1. Mg4BrClI6 (space group Cm): r2SCAN+D3(BJ) m_h* (harmonic average over directions) 0.689 m_e, maximum zone-centre vibrational frequency of the computational cell 278.7 cm⁻¹, mixing enthalpy with respect to Pm Mg2BrI3 and Pm Mg2ClI3 0.015 meV per atom
2. Ca6SiGeO2 (space group Imm2, no. 44): SCAN (remark: doubtful: the gap is so narrow that the bands may be inverted) m_h* (harmonic average over directions) 0.086 m_e
3. In2Sb2TeS3Se2 (space group Pm, no. 6): r2SCAN+D3(BJ) m_h* (harmonic average over directions) 0.567 m_e, maximum zone-centre vibrational frequency of the computational cell 337.9 cm⁻¹
4. RbKAs2F8 (space group C2): GGA-PBEsol (remark: doubtful) m_h* (harmonic average over directions) 7.679 m_e
5. Na2Ga2SSe3 (space group C2, no. 5): r2SCAN+D3(BJ) m_h* (harmonic average over directions) 0.586 m_e
6. CaMn3O6 (space group R3, no. 146): LDA m_h* (harmonic average over directions) 3.432 m_e, maximum atom-resolved spin moment 4.464 Bohr magnetons
7. BaGe2Br6 (space group C2/m, no. 12): rVV10 (remark: doubtful) m_h* (harmonic average over directions) 1.376 m_e
8. CaGeSe2 (space group Pm): GGA-PBEsol (remark: doubtful) m_h* (harmonic average over directions) 0.136 m_e
9. Fr2PI4Br (space group I4mm): GGA-PBEsol m_h* (harmonic average over directions) 1.227 m_e, polycrystalline shear modulus in the Voigt-Reuss-Hill approximation 4.65 GPa, Young's modulus (Voigt–Reuss–Hill average) 11.80 GPa, elastic constant C11 12.26 GPa, elastic constant C12 4.75 GPa, elastic constant C13 7.26 GPa
10. LuMoN3 (space group Ama2, no. 40): GGA-PBEsol m_h* (harmonic average over directions) 0.774 m_e, polycrystalline shear modulus in the Voigt-Reuss-Hill approximation 65.18 GPa, Young's modulus (Voigt–Reuss–Hill average) 169.2 GPa, Hill-averaged Poisson ratio 0.298, polycrystalline P-wave velocity 5.479 km s⁻¹
11. Cd7S4TeSe2 (space group Cm, no. 8): r²SCAN m_h* (harmonic average over directions) 0.384 m_e, maximum zone-centre vibrational frequency of the computational cell 285.6 cm⁻¹, mixing enthalpy with respect to Imm2 Cd7S4Se3 and Imm2 Cd7S4Te3 1.595 meV per atom
12. Ag2TeI4 (space group I4/m, no. 87): AM05 m_h* (harmonic average over directions) 1.865 m_e, polycrystalline shear modulus in the Voigt-Reuss-Hill approximation 4.33 GPa, Young's modulus (Voigt–Reuss–Hill average) 8.33 GPa, elastic constant C11 10.15 GPa, elastic constant C12 -6.48 GPa